{"formula": "MgScCuTe3", "sg": "No. 11", "xc": "r2SCAN+rVV10", "formation energy per atom [eV atom⁻¹]": -0.89}
{"formula": "ordered HgSe0.8Te0.2", "sg": "No. 160", "xc": "r2SCAN-L", "formation energy per atom [eV atom⁻¹]": -0.16}
{"formula": "IrGaAl2", "sg": "No. 63", "xc": "DFT (LDA)", "formation energy per atom [eV atom⁻¹]": -0.54}
{"formula": "Sr2Zn", "sg": "I4/mmm", "xc": "r2SCAN+SOC", "formation energy per atom [eV atom⁻¹]": -0.13}